Computed values

With HSE06, we obtain for VNi (R-3m) a theoretical band-gap energy of 0.00 eV. Calculations on cubic LuCu5 with r2SCAN-L yield a theoretical band-gap energy of 0.00 eV. Calculations on Ag2CdSnTeS2Se (Cm) (+2.4% uniaxial strain along [010], other dimensions held) with HSE06 yield a theoretical band-gap energy of 0.80 eV. With HSE06, we obtain for MgHg3Se3Te (P3m1) (+3% biaxial strain in the (11-20) plane) a theoretical band-gap energy of 0.00 eV.